Calculated properties

formula & symmetry & theory & remark & result \\
\hline
Ni$_2$Se$_2$BrCl & Pmm2, orthorhombic & r2SCAN+rVV10 & - & Ni–Cl nearest-neighbor distance 2.28 Å; Ni–Se nearest-neighbor distance 2.34 Å; Ni–Br nearest-neighbor distance 2.39 Å \\
Mo$_3$VSe$_8$ & P$\bar{6}$m2, hexagonal & r2SCAN + spin-orbit coupling & - & magnetocrystalline anisotropy energy per unit volume -0.25 MJ/m³; magnetic anisotropy ΔE -0.39 meV per magnetic atom \\
Sn$_4$Rh$_3$NiBa$_2$ & P$\bar{4}$m2, tetragonal & DFT-r2SCAN & - & ρ$_{calc}$ 7.99 g/cm3 \\
Ag$_2$NaBr$_3$ & I4/mmm, tetragonal & r2SCAN+rVV10 & - & EFG tensor eigenvalue V$_{zz}$ for Na 0.148 ×10²¹ V/m²; EFG asymmetry (Na) 0.00; absolute value of eQV_zz/h at the sodium nucleus 0.373 MHz; Na NQR frequency ν$_{NQR}$ (highest line) 0.186 MHz; EFG tensor eigenvalue V$_{zz}$ for Ag -0.42 ×10²¹ V/m²; EFG asymmetry (Ag) 0.00 \\
Pt$_3$Ba$_8$P & R$\bar{3}$m, rhombohedral & r2SCAN+rVV10 & - & shear modulus 6.0 GPa; Young's modulus E 15.9 GPa; Poisson's ratio ν 0.33; ρ$_{calc}$ 5.18 g/cm3; bulk modulus 14.9 GPa; elastic anisotropy (universal index) 1.9 \\
AlInNi$_2$La$_2$ & Cm, monoclinic & DFT-r2SCAN & - & L* 77; CIELAB a* 1; CIELAB yellow-blue coordinate b* 0.00; metric chroma C*$_{ab}$ 1 \\
BiRu$_2$Sc & Fm$\bar{3}$m, cubic & DFT-r2SCAN & - & C$_{abs}$/V of a small sphere in water (400–700 nm) 9.5 μm²/μm³; C$_{abs}$/V of a small sphere in water (700–1350 nm) 2.2 μm²/μm³ \\
Ga$_2$Ir$_2$Ta$_2$Zr & R$\bar{3}$m, rhombohedral & DFT-r2SCAN & metallic, and in good metals electrons carry most of the heat & B/G ratio 2.08; longitudinal speed of sound 4.59 km s⁻¹; v$_t$ 2.48 km s⁻¹; mean sound velocity v$_m$ 2.77 km s⁻¹; Θ$_D$ 314 K; minimum phonon thermal conductivity 0.77 W/(m·K) \\
Sn$_4$Pd$_3$IrBa$_2$ & P$\bar{4}$m2, tetragonal & DFT-r2SCAN & - & C$_{abs}$/V of a small sphere in water (400–700 nm) 31 μm²/μm³; C$_{abs}$/V of a small sphere in water (700–1350 nm) 5.5 μm²/μm³ \\
Cu$_2$AgCsS$_2$ & C2/m, monoclinic & r2SCAN+rVV10 & - & calculated electronic band gap 1.8 eV \\
Rh$_7$Y$_3$As$_4$ & C2/m, monoclinic & DFT-r2SCAN & - & elastic constant C$_{44}$ 80.9 GPa; elastic constant C$_{55}$ 71.6 GPa; elastic constant C$_{66}$ 90.5 GPa; elastic constant C$_{15}$ -13.2 GPa; elastic constant C$_{25}$ 1.1 GPa; elastic constant C$_{35}$ 12.0 GPa \\
SrPdAuGe2 & I-4m2 & DFT-r2SCAN & - & shortest Ge–Ge distance 2.56 Å; Au–Ge nearest-neighbor distance 2.58 Å; Pd–Ge nearest-neighbor distance 2.58 Å; Sr–Pd nearest-neighbor distance 3.41 Å \\